Computed values

| compound | space group | case | expt. | theory | remark | result |
|---|---|---|---|---|---|---|
| Y2CuSi3 | P-6m2 | - | - | r2SCAN | - | bulk elastic modulus 100 GPa |
| Pd5TlAs | P4/mmm | - | - | r2SCAN+rVV10 | - | enthalpy of formation -0.3 eV atom⁻¹ |
| Ca2Mg(CO3)3 | C2 | - | - | r2SCAN | - | r2SCAN high-frequency relative permittivity 2.61 |
| Ba2Te7O16 | P1 | temperature: 300 | - | Boltzmann equation in PET-MAD, on a structure that the potential relaxed and DFT didn't | - | off-diagonal fraction κ_OD/κ_L at 300 K (phonon Boltzmann transport, MLFF) 65.42 %; four-phonon scattering rate normalized to the total rate for heat-carrying phonons at 300 K (BTE with MLP force constants) 14.2 %; MFP below which phonons contribute 50% of κ_lat at 300 K (ML potential, BTE) 3.7 nm; phonon thermal conductivity along a at 300 K from the BTE with MLIP force constants 0.59 W/m-K; lattice contribution to the thermal conductivity along b at 300 K (Boltzmann transport, ML interatomic potential) 0.63 W/m-K; κ_L,c(300 K) from MLIP + phonon BTE 0.52 W/m-K |
| Cs2MgHgCdTe4 | I222 | - | - | r2SCAN+rVV10 | - | bulk elastic modulus 20 GPa |
| Ag2NbSbO6 | R-3 | - | - | r2SCAN | - | crystallographic density D_x 7.29 g cm⁻³; energy above the convex hull of competing phases 37 meV/atom; atomisation energy per atom 4.74 eV atom⁻¹ |
| LaRhSi | P213 | - | - | PBEsol | - | electron-phonon-coupling-weighted log-average phonon energy 10.7 meV; λ_ep⟨(ħω)²⟩ 100 meV² |
| CaZr2O2N2 | Pnma | - | - | HSE06 | - | calculated band gap 3.8 eV |
| Ta3WRe2C | Fd-3m | - | - | r2SCAN | - | atomic volume 15 Å3/atom |
| BiTe2 | C2/m | - | - | r2SCAN+rVV10 | - | atomic volume 35 Å3/atom |
| L12 Cu3Au | Pm-3m | - | - | r2SCAN | - | transport spin polarisation P_t (negative for minority spin) 0.00 %; ħω_p (minimum over directions) 7.58 eV; maximum plasma frequency over all directions 7.58 eV; resistivity–mean free path product 9.4 10⁻¹⁶ Ω m²; minimum ρλ over the transport axes 9.4 10⁻¹⁶ Ω m²; resistivity × electron MFP, worst axis 9.4 10⁻¹⁶ Ω m² |
| Li3Ti4O8 | Pmm2 | - | - | r2SCAN | - | G 115 GPa; Young's modulus of elasticity 281 GPa |
| CsRb3Hf4Ge3O16 | P1 | - | - | r2SCANh | - | magnetization M 0.0 μB/atom |
| B8 magnesium telluride | - | - | - | r2SCAN+rVV10 | - | G 25 GPa; Young's modulus of elasticity 66 GPa |
| Bi2Ti2O7 | I-42d | gap: HSE06, wavelength: 589, thickness: 500 | Bi2Ti2O7 (pyrochlore, Fd-3m): band gap = 2.8 eV (approximate) | HSE06 (with r2SCAN's spin-orbit coupling added) | - | calculated SOC-corrected band gap 3.58 eV; calculated lowest direct gap minus fundamental gap (SOC included) 0.02 eV |
| Li2MgCrRe2B6P12 (001) surface | Cm | non-spin-polarized | - | r2SCAN | may be polar | surface energy 1.7 J/m^2 |
| Li2Rh | P6/mmm | spin-orbit: if heavy | - | r2SCAN | - | ρ(300 K) for 8 nm × 8 nm wire (r2SCAN, SOC-corrected where applicable) 2.9 μΩ·cm |
| Ag2NOF7 | C2 | - | - | r2SCAN+rVV10 | - | magnetization M 0.0 μB/atom |
| Y4GaSe3 | I4/mmm | spin-orbit: if heavy | - | phonons alone in r2SCAN, at 300 K | - | r2SCAN electron-phonon resistivity at 300 K, SOC-corrected where applicable 45.18 μΩ·cm; r2SCAN electron mean free path at 300 K, including any spin-orbit correction 7.7 nm |
| sulvanite Cu3NbTe4 | P-43m | - | - | r2SCANh | - | high-frequency dielectric constant ε_∞ 8.11; wavenumber of the lowest optical phonon at the Γ point 65 cm-1; top of the phonon spectrum at Γ with the LO–TO correction applied 269 cm-1 |
| GaPSe2S2 | C2 | - | - | r2SCAN+rVV10 | - | crystallographic density D_x 3.73 g cm⁻³; energy above the convex hull of competing phases 2 meV/atom; atomisation energy per atom 3.45 eV atom⁻¹ |
| Nb2S | P4/nmm | (001) surface | - | r2SCAN+rVV10 | - | surface energy 0.3 J/m^2 |
| MgVF4 | Pnma | temperature: 300, mass of: Mg, mass: 50.9 | - | Boltzmann equation in PET-OMat, on a structure that the potential relaxed and DFT didn't, with Mg's mass set to 50.9 | - | mean phonon thermal conductivity at 300 K from ML-potential Boltzmann transport with mass substitution on one element 7.76 W/m-K; largest eigenvalue of the κ_l tensor at 300 K (Peierls–Boltzmann equation, machine-learned force field, mass of one species rescaled) 13.56 W/m-K; phonon thermal conductivity κ_ph in the lowest-κ direction at 300 K, from the Boltzmann equation with an ML potential and a modified mass for one element 4.53 W/m-K; lattice thermal conductivity anisotropy ratio κ_max/κ_min at 300 K (BTE, machine-learned potential, one element's mass changed) 2.99; mean lattice thermal conductivity κ_l at 300 K from Boltzmann transport using an ML potential, with all elements monoisotopic and one assigned a different mass 7.82 W/m-K; average fractional linewidth Γ/ω at T = 300 K from the ML-potential phonon BTE with a fictitious mass for one atomic species 1.70 % |
| SrSc3Te6 (021) surface | C2/m | - | - | PBEsol | - | surface energy 0.4 J/m^2 |